DFT results

According to ωB97M-V//ωB97X-D3(BJ), the gas-phase protolysis AlH(CH3)2 + HBr → AlH(CH3)Br + CH4 (remark: this method missed its lab check on activation energies) has a 298 K activation enthalpy for the singlet channel measured from the separated-reactant asymptote of 0.7 kJ mol⁻¹.
At the ωB97M-V//ωB97X-D3(BJ) level, the gas-phase reaction MoF5 + N2H4 → Mo(NH2NH)F4 + HF (remark: this method missed its lab check on activation energies; the saddle lies below the separated products) shows an enthalpy of the doublet transition state relative to the separated reactants at 298 K of -43.1 kJ mol⁻¹.